HISS run on interstitial oxygen near the interface between HfSiO₄ and Si(001), 0.8 Å into the Si from interface 2, the lower (001) face of Si against HfSiO4, bonded to 2 Si at charge 0, bonded to 1 Hf + 1 Si at charge -2 (remark: one site in one model; one charge is only metastable; its depth differs with its charge; the same calculation in HSE06 missed its lab check) finished: transition level above valence band of Si (0/-1) = 2.85 eV
HISS run on interstitial Si near the interface of Si4O5N2 on Si(001), 1.6 Å on the Si side of interface 1, coordinated by 5 Si at charge +2 and by 4 Si at charge -1 (remark: one site in one model; the defect moves or rebonds away from this site; its depth differs with its charge; the same calculation in HSE06 missed its lab check) finished: transition level above valence band of Si (+2/+1) = 0.09 eV
HSE06 hybrid DFT run on O vacancy close to the Si(110)/SiO₂ interface, site in the amorphous SiO₂ film, 2.4 Å off interface 1, CN = 2 (Si) (remark: one site in one model; one charge is only metastable; this method missed its lab check) finished: transition level above valence band of Si (+1/0) = -2.28 eV, transition level below conduction band of Si (+1/0) = 3.41 eV, transition level above valence band of amorphous SiO2 (+1/0) = 1.26 eV, transition level below conduction band of amorphous SiO2 (+1/0) = 6.22 eV
r2SCAN meta-GGA run on silicon vacancy (V_Si) in the vicinity of the Si(001)-Al₂O₃ interface, 3.0 Å into the Si from interface 2, the lower (001) face of Si against Al2O3, at a site bonded to 4 Si (remark: one site in one model; one charge is only metastable; includes a wider rearrangement of the stack; not converged with the cell's size; the same calculation in HSE06 missed its lab check) finished: transition level above valence band of Si (-2/-3) = 1.05 eV
HISS run on near-interface N_Si in the HfO₂/Si(001) system, in the silicon, 1.8 Å away from interface 1 with HfO₂, top (001) face (remark: one site in one model; a metastable level in HSE06; includes a wider rearrangement of the stack; the same calculation in HSE06 missed its lab check) finished: transition level above valence band of Si (+1/0) = 0.28 eV
TASK run on (V_N + 2H) defect near the interface of Si₃N₄ with the Si(001) substrate, distance from interface 1 into the amorphous Si₃N₄: 2.1 Å (remark: one site in one model; one charge is only metastable; the passivant doesn't stay bonded at the defect; the defect moves or rebonds away from this site; the same calculation in HSE06 missed its lab check) finished: transition level above valence band of Si (+3/+2) = 1.38 eV
HSE06 hybrid DFT run on N_Si–H complex near the Si(001)/Si₂N₂O interface, d_int = 3.9 Å (in Si, from interface #1) (remark: one site in one model; includes a wider rearrangement of the stack; an unsure charge correction; this method missed its lab check) finished: transition level above valence band of Si (+1/0) = 0.96 eV
HISS run on V_O+H near the interface of the Hf₀.₅Zr₀.₅O₂/SiO₂/Si(001) stack, 0.1 Å into amorphous Hf₀.₅Zr₀.₅O₂ from interface 2, the first SiO₂/Hf₀.₅Zr₀.₅O₂ interface (remark: one site in one model; the passivant doesn't stay bonded at the defect; includes a wider rearrangement of the stack; its depth differs with its charge; the same calculation in HSE06 missed its lab check) finished: transition level above valence band of Si (+3/+1) = 0.88 eV